Simulation summary

LiNbO3 (space group R3c) (LiNbO3-type structure, in shear on (01-12) along [0-111], other stresses relaxed) was studied in r2SCAN, where its distance between the Nb-O neighbours that the load stretches most (at 0% shear strain) equals 2.135 Å, its distance between the Nb-O neighbours that the load stretches most (at 1.4% shear strain) equals 2.144 Å, its distance between the Nb-O neighbours that the load stretches most (at 3.5% shear strain) equals 2.162 Å, its distance between the Nb-O neighbours that the load stretches most (at 7% shear strain) equals 2.209 Å, its distance between the Nb-O neighbours that the load stretches most (at 10.5% shear strain) equals 2.276 Å and its distance between the Nb-O neighbours that the load stretches most (at 14% shear strain) equals 2.370 Å.